DFT results

r²SCAN gives the (110) face of NiCoCr4S8 in F-43m (top layer half a plane of S, then half a plane of Cr, half a plane of S and NiCoCr2S4) an isotropic part of the surface stress tensor (positive for tension) of -0.4 N/m.
r²SCAN predicts that the (102) surface of LaPdAsO in P4/nmm (ending in PdO over As) has an isotropic part of the surface stress tensor (positive for tension) of 0.8 N/m.
r²SCAN predicts that the (11-1) face of InIrO4 in P21/c (top layer O, then O and O) has an isotropic part of the surface stress tensor (positive for tension) of 1.8 N/m.
r²SCAN gives the (001) surface of Ca2NiN2 in I4/mmm (ending in Ca over N) an isotropic part of the surface stress tensor (positive for tension) of 2.3 N/m.
r²SCAN gives the (110) surface of BaMg2PtAg in I4mm (ending in half a plane of Mg over BaPtAg) an isotropic part of the surface stress tensor (positive for tension) of 0.6 N/m.
r²SCAN gives the (101) face of In2IrO6 in P42/mnm (top layer InO, then O) an isotropic part of the surface stress tensor (positive for tension) of 0.0 N/m.
r²SCAN gives the (100) surface of LiGaCl4 in P21/c (ending in Cl over Li) an isotropic part of the surface stress tensor (positive for tension) of 0.0 N/m.
r²SCAN predicts that the (0001) face of Sc16O15 in R-3m (top layer half a plane of O, then 4 Sc) has an isotropic part of the surface stress tensor (positive for tension) of -0.4 N/m.